{"formula": "AgPt₉Ta₂", "sg": "P4/mmm", "case": "neutral platinum vacancy (site 2 of 4), 24-atom simulation cell", "xc": "HSE", "density of states within about 0.4 eV of the Fermi energy [states/eV per atom]": 0.289}
{"formula": "Cu₂AuY₃Mg₃", "sg": "P31m", "xc": "GGA-PBEsol", "density of states within about 0.4 eV of the Fermi energy [states/eV per atom]": 0.856}
{"formula": "Al₄RhIr₂Ca", "sg": "R3̄m", "case": "ruthenium-for-iridium substitution, doped with 12.5% ruthenium", "xc": "GGA-PBEsol", "density of states within about 0.4 eV of the Fermi energy [states/eV per atom]": 0.257}
{"formula": "GaPd₅Y", "sg": "P4/mmm", "case": "aluminum-for-gallium substitution, 1 out of 4", "xc": "MS-B86bl", "density of states within about 0.4 eV of the Fermi energy [states/eV per atom]": 0.482}
{"formula": "Pt₃RhCa₂", "sg": "R3̄m", "case": "neutral interstitial carbon atom, 24-atom simulation cell", "xc": "GGA-PBEsol", "density of states within about 0.4 eV of the Fermi energy [states/eV per atom]": 0.542}
{"formula": "Zr2V3Ir", "sg": "R-3m", "xc": "LDA", "remark": "doubtful: the average over energy may be far from the value at the Fermi level itself, and can even change the other way", "density of states within about 0.4 eV of the Fermi energy [states/eV per atom]": 0.902}
{"formula": "Ga₂AuRh₄Mn", "sg": "P4/mmm", "case": "aluminum-for-gallium substitution (next to 4 Au and 8 Rh), 1 out of 8", "xc": "GGA-PBEsol", "density of states within about 0.4 eV of the Fermi energy [states/eV per atom]": 0.707, "spin polarisation in the vicinity of the Fermi level [%]": 35.17, "total spin moment per cell [μB]": 11.2, "maximum local spin moment [μB]": 2.907}
{"formula": "2H-NbS₂", "sg": "P6₃/mmc", "xc": "rVV10", "remark": "doubtful: the cells may differ in a second way, such as a distortion that only some of them made, so their differences needn't come from the stated change", "density of states within about 0.4 eV of the Fermi energy [states/eV per atom]": 0.732}
{"formula": "Al₃Co₂Ir", "sg": "P4/mmm", "xc": "r²SCAN", "density of states within about 0.4 eV of the Fermi energy [states/eV per atom]": 0.283, "spin polarisation in the vicinity of the Fermi level [%]": 41.60, "maximum local spin moment [μB]": 0.349}
{"formula": "MoAs₂", "sg": "Cmc2₁", "case": "neutral arsenic vacancy (4-fold site), 36-atom simulation cell", "xc": "LDA", "density of states within about 0.4 eV of the Fermi energy [states/eV per atom]": 0.425}
{"formula": "TiNi2Al", "sg": "Fm-3m", "case": "Pb substituting for Al, 1 in 8", "xc": "LDA", "density of states within about 0.4 eV of the Fermi energy [states/eV per atom]": 0.753}
{"formula": "Cu₂AgCl₄", "sg": "P4̄2m", "case": "neutral silver vacancy, 28-atom simulation cell", "xc": "HSE", "density of states within about 0.4 eV of the Fermi energy [states/eV per atom]": 0.184, "spin polarisation in the vicinity of the Fermi level [%]": -99.95, "total spin moment per cell [μB]": 5, "maximum local spin moment [μB]": 0.460}